First-principles data

At the r²SCAN level, LiYSe2 in R-3m shows a frequency ω of the strongest infrared-active mode of 154 1/cm, a highest infrared intensity among the vibrational modes of 1180 km/mol, a total infrared intensity of 1758 km/mol and a highest infrared-active longitudinal optical mode frequency of 313 1/cm.
At the r²SCAN level, sodium peroxide in #189 (remark: signs depend on the cell's orientation) shows a piezoelectric strain constant d11 of -2.4 pC/N.